DFT results

| Compound | System | Theory | Remark | Mixing energy relative to isostructural WMoS₃Te and WMoSe₃Te sheets [meV atom⁻¹] |
|---|---|---|---|---|
| WMoSeS₂Te | two-dimensional crystal | r2SCAN | doubtful: it includes the strain energy of another functional's geometry | 17.81 |